Simulation summary

RuNbO₄ (space group Cmmm, No. 65) ((010)-plane biaxial strain: -0.5%) was studied in r2SCAN meta-GGA, where its lattice constant a equals 6.476 angstrom, its cell length b equals 6.621 angstrom, its lattice constant c equals 3.110 angstrom, its density equals 6.424 g/cm^3, its mean nearest-neighbor separation equals 1.993 angstrom and its minimum first-shell distance around O equals 1.976 angstrom.